Compound, Symmetry, Method, Result
berthierite (FeSb2S4), -, r2SCAN meta-GGA, energy offset ΔE to the next same-spin valence band 0.00 eV
DyY3V4O16, C222, r2SCAN meta-GGA, DOS effective mass md* of the conduction band 1.2 m_e; 300 K effective density of conduction-band states NC 3.3e+19 cm⁻³; spacing of the two lowest CBs 0.35 eV; effective mass of holes 4.2 m_e; valence band DOS mass 6.1 m_e; valence-band effective DOS at 300 K 3.7e+20 cm⁻³